First-principles data

ordered InAs₀.₄Sb₀.₆ [Cm] by SevenNet-l3i5 (machine-learned potential) => bulk modulus 41 GPa
CaLa2Ag6 [P6/mmm] by PET-OMat-S (machine-learned potential) => bulk modulus 47 GPa
ordered CoAl₀.₇₅Ga₁.₂₅ [P4̄3m] by PET-OMat-S (machine-learned potential) => bulk modulus 113 GPa
chalcopyrite MgSiAs2 [I-42d] by r2SCAN meta-GGA => bulk modulus 66 GPa
Pb₂La₅O₁₂ [C2/m] by r2SCAN meta-GGA => bulk modulus 123 GPa
Ni6Zn2C [Fm-3m] by DFT (PBEsol) => bulk modulus 212 GPa
ordered KNaZn₁.₅Cd₀.₅BiSb [Cm] by PET-OMat-S (machine-learned potential) => bulk modulus 22 GPa
Rb2K2Zn2SiGe [Amm2] by vdW-DF2 => bulk modulus 14 GPa
GaB₅N₆ [P6̄2m] by rev-vdW-DF2 => bulk modulus 129 GPa
SnCuAg₂Te₄ [I4̄2m] by DFT (PBEsol) => bulk modulus 51 GPa
In2Al3PAs4 [Cm] by DFT (PBEsol) => bulk modulus 68 GPa
AlCrTaC [P6̄m2] by PET-OMat-S (machine-learned potential) => bulk modulus 158 GPa
ordered ZnSi₀.₅Ge₀.₅P₂ [I4̄] by HSE06 hybrid DFT => bulk modulus 87 GPa
Zn₂IrY₃Mg₃ [P6̄2m] by PET-MAD-S 1.6 (machine-learned potential) => bulk modulus 57 GPa
K5AuI4 [I4/mmm] by SevenNet-l3i5+D3(BJ) (machine-learned potential) => bulk modulus 13 GPa
AgRhCaSrN [Pmmm] by r2SCAN meta-GGA => bulk modulus 74 GPa